LiPbZrVO6 in R3 by r²SCAN => density 6.22 g/cm³, energy above competing phases 188 meV/atom, cohesive energy 5.70 eV/atom
tetragonal Sn₂Sr₃O₅S₂ in I4/mmm, No. 139 by r²SCAN+rVV10 => density 5.45 g/cm³, energy above competing phases 24 meV/atom, cohesive energy 5.13 eV/atom
Cd3I5Cl in P31m by rev-vdW-DF2 => volume 34.5 Å³ per atom
CaNbO3 in Pnma, wavelength: 633, thickness: 10 by r²SCAN, from the optical spectrum => plasma energy of the free electrons 3.64 eV
monoclinic ScLuBr₄Cl₂ in C2/m, No. 12 by r²SCAN+rVV10 => density 4.27 g/cm³, energy above competing phases 32 meV/atom, cohesive energy 4.33 eV/atom
(NH4)4NbW4O15 in P-4, (110) surface by r²SCAN => surface energy 0.52 J/m²
orthorhombic In₂YN₃ in Cmc2₁, No. 36 by HSE => calculated least direct gap 2.27 eV
rhombohedral Co₂Ge₃Te₃ in R3̄, No. 148 by HSE => calculated band gap 0.84 eV
triclinic WMgCaBaN₄ in P1̄, No. 2 by r²SCAN => calculated band gap 2.04 eV
GeS in Cmc21 by r²SCAN+D4 => density 3.29 g/cm³, energy above competing phases 113 meV/atom [observed: GeS (amorphous): density 3.31 g/cm³ (freshly precipitated powder)]
Y7ScO12 in R-3, (21-31) surface by r²SCAN => surface energy 1.37 J/m²
trigonal Tc₈ZrSc₃ in P3m1, No. 156, (112̄0) surface plane by r²SCAN => work function 4.12 eV